First-principles data

Crystal	Case	Functional	Remark	E_seg at the most stable segregation site, relative to an interstitial site in bulk Ag (negative if bound) [eV]
O at the Σ11 (113)[1-10] symmetric tilt grain boundary of fcc Ag	A = 0.70 nm² per solute	PBEsol	the same calculation in r2SCAN missed its lab check	-0.63